Simulation summary

Crystal	Space group	System	Theory	Remark	Result
C4H4N8	P21/c	-	TASK	doubtful	hole effective mass mh* harmonically averaged over directions 3.384 m_e
BP	P63/mmc	-1.5% biaxial strain in the (0001) plane	r²SCAN	-	hole effective mass mh* harmonically averaged over directions 0.335 m_e
antipolar orthorhombic O2Zr	-	-	TASK	-	hole effective mass mh* harmonically averaged over directions 2.116 m_e
TlMnBr3	Pm-3m	-	r²SCAN	-	hole effective mass mh* harmonically averaged over directions 0.847 m_e; largest atomic spin magnetic moment 4.436 Bohr magnetons
SbGa3Se4Te2	Cm	+0.8% uniaxial strain along [100]	GGA-PBEsol	doubtful	hole effective mass mh* harmonically averaged over directions 0.578 m_e
ordered BiSe1.75S0.25	Cm	-1.6% uniaxial strain along [010]	r²SCAN+D3(BJ)	-	hole effective mass mh* harmonically averaged over directions 0.260 m_e; E_strained − E_unstrained 1.409 meV per atom; uniaxial stress (+ tensile, − compressive) -1.000 GPa
NaNCO	Cmcm	at 8 GPa	HSE06+D3	doubtful	hole effective mass mh* harmonically averaged over directions 2.933 m_e
As2KPb2Rb	P3m1	-	MGGAC	-	hole effective mass mh* harmonically averaged over directions 0.491 m_e